## PdNi3Ge2Si2 (Pm)
DFT (r2SCAN) results
DOS near EF (about ±0.2 eV): 0.298 states/eV per atom

## ZrGe3O8 (Cmmm)
MACE-MPA-0 (machine-learned potential) results
volume per atom: 11 Å3/atom

## Ti2CSn MAX phase (P63/mmc)
rSCAN results
remark: doubtful: it includes the strain energy of another functional's geometry
E_form: -0.8 eV atom⁻¹

## La2RuAlO6 (P4/mmm), at 2.5 GPa
DFT-PBEsol results
remark: doubtful
highest spin magnetic moment among all atomic sites: 0.142 μ_B

## InCuO2 (R-3m), on the lattice of LaCuO2
DFT-PBE results
average nearest-neighbor distance: 2.007 Å
average In-site bond length (6 nearest neighbors): 2.436 Å

## Al4NPSb2 (R3m)
DFT-PBE results
volume per atom: 23 Å3/atom

## B3NP2 (Imm2), +2% biaxial strain in the (100) plane
GFN1-xTB (tight binding) results
CBM effective mass: 0.72 m₀

## hcp Pd (P63/mmc)
GFN1-xTB (tight binding) results
lowest zone-center optical phonon frequency (negative if imaginary): 61.93 cm^-1

## AgCuAu2Sn2 (Immm), +2% biaxial strain in the (010) plane
DFT-PBE results
volume per atom: 20 Å3/atom

## La2ScAlO6 (P4/mmm)
DFT-PBEsol results
cell parameter a: 3.925 Å
c-axis lattice parameter: 7.720 Å
mass density: 6.222 g/cm^3
average nearest-neighbor distance: 2.067 Å

## As2InB3N6 (P3m1), at 8 GPa
GFN1-xTB (tight binding) results
volume per atom: 11 Å3/atom

## TaNb5N6 (Pmm2)
PET-OMat-S (machine-learned potential) results
lowest zone-center optical phonon frequency (negative if imaginary): 143.4 cm^-1